hafnium titanium tungsten silicide HfTiW2Si4 [No. 25] / AM05 / average DOS within approximately ±0.2 eV of the Fermi level 0.457 states/eV per atom
intermetallic PbSn [No. 166], initially R3m / r2SCAN (remark: doubtful) / average DOS within approximately ±0.2 eV of the Fermi level 0.502 states/eV per atom / mean magnitude of the group velocity on the Fermi surface 15.53 10⁵ m/s
intermetallic Co5Ni [No. 10], +1.5% equibiaxial strain in (001) / WC / average DOS within approximately ±0.2 eV of the Fermi level 1.110 states/eV per atom / spin polarisation near the Fermi level -72.58 % / maximum spin magnetic moment on a single atom 1.720 μ_B
HfSn2Se6 [P-3m1], on the lattice of HfPt2Se6 / PBE / average DOS within approximately ±0.2 eV of the Fermi level 0.081 states/eV per atom
RbGaCuAs2 [P-4m2] / PBE (remark: doubtful) / average DOS within approximately ±0.2 eV of the Fermi level 0.233 states/eV per atom
YInN2 [P4/mmm] / PBEsol (remark: doubtful) / average DOS within approximately ±0.2 eV of the Fermi level 0.031 states/eV per atom
Zn2SnSe2Te [No. 164] / PBE / average DOS within approximately ±0.2 eV of the Fermi level 0.154 states/eV per atom
TaSiC2 [No. 186] / PBE / average DOS within approximately ±0.2 eV of the Fermi level 0.338 states/eV per atom
ruthenium palladium germanide RuPdGe [No. 129], +3% equibiaxial strain in (001) / AM05 / average DOS within approximately ±0.2 eV of the Fermi level 1.291 states/eV per atom / maximum spin magnetic moment on a single atom 0.000 μ_B
intermetallic AuAg7InSn [No. 6], uniaxially strained by +1.6% along [001] / optB88-vdW / average DOS within approximately ±0.2 eV of the Fermi level 0.309 states/eV per atom
palladosilicide (Pd2Si), -2% equibiaxial strain in (0001) / LDA / average DOS within approximately ±0.2 eV of the Fermi level 0.213 states/eV per atom / strain energy per atom 5.929 meV atom⁻¹ / ⟨σ∥⟩ (tension positive) -3.501 GPa
SrNbPS6 [P312], on the lattice of SrNbSbS6 / PBEsol (remark: doubtful) / average DOS within approximately ±0.2 eV of the Fermi level 0.197 states/eV per atom
intermetallic AgPt3Au2 [No. 5], +0.8% equibiaxial strain in (001) / r2SCAN / average DOS within approximately ±0.2 eV of the Fermi level 0.620 states/eV per atom / strain energy per atom 1.471 meV atom⁻¹ / ⟨σ∥⟩ (tension positive) 1.855 GPa
K2ZrWO6 [P4/mmm], at 9 GPa / PBE / average DOS within approximately ±0.2 eV of the Fermi level 0.098 states/eV per atom
intermetallic CoIn3Cu2 [No. 99], at 1.5 GPa / LDA / average DOS within approximately ±0.2 eV of the Fermi level 0.656 states/eV per atom / maximum spin magnetic moment on a single atom 0.043 μ_B
lanthanum manganese aluminum oxide La2MnAlO6 [No. 123] / SCAN / average DOS within approximately ±0.2 eV of the Fermi level 0.083 states/eV per atom / maximum spin magnetic moment on a single atom 3.649 μ_B
HfV2O6 [C222], spins ferromagnetic / LDA / average DOS within approximately ±0.2 eV of the Fermi level 0.359 states/eV per atom / spin polarisation near the Fermi level 53.25 % / maximum spin magnetic moment on a single atom 0.642 μ_B
cuprostibite (Cu2Sb), +1.5% equibiaxial strain in (001) / PBE+rVV10L / average DOS within approximately ±0.2 eV of the Fermi level 0.318 states/eV per atom
intermetallic WRe2 [No. 164] / PBE / average DOS within approximately ±0.2 eV of the Fermi level 0.879 states/eV per atom
IrAsI, sheet, -1.5% biaxial strain in its plane / LDA / average DOS within approximately ±0.2 eV of the Fermi level 0.826 states/eV per atom / strain energy per atom 5.536 meV atom⁻¹ / mean normal membrane stress (tension positive) -1.367 N/m
intermetallic K2TlIn [No. 216], uniaxially strained by -2.4% along [110] / TPSS / average DOS within approximately ±0.2 eV of the Fermi level 0.246 states/eV per atom / mean magnitude of the group velocity on the Fermi surface 5.455 10⁵ m/s
Ta3B2Si [No. 164], uniaxially strained by +0.8% along [0001] / PBE / average DOS within approximately ±0.2 eV of the Fermi level 0.395 states/eV per atom
intermetallic AuAgIn6 [No. 166] / PBE (remark: doubtful) / average DOS within approximately ±0.2 eV of the Fermi level 0.408 states/eV per atom
copper zinc germanide Cu6ZnGe [No. 187], ε = +2% along [0001], all other strain components zero / LDA / average DOS within approximately ±0.2 eV of the Fermi level 0.299 states/eV per atom